Calculated properties

rev-vdW-DF2 run on BNB/Ir(111) finished: shortest bond from adsorbate B to surface Ir = 2.13 Å, shortest bond from adsorbate N to surface Ir = 2.20 Å, B-N bond length within the adsorbate = 1.42 Å